First-principles data

[r2SCAN] GeBi₂Sb₂Te₇ (P3m1) (remark: doubtful: it includes the strain energy of another functional's geometry): formation energy = -0.15 eV/atom
[MS2] Cu₅NiSn₂ (Amm2) (remark: doubtful: it includes the strain energy of another functional's geometry): formation energy = -0.07 eV/atom
[rev-vdW-DF2] GeGa₄Te₇ (P3̄m1): formation energy = -0.16 eV/atom
[PBE] HfNi₄As₂ (P4₂/mnm): formation energy = -0.49 eV/atom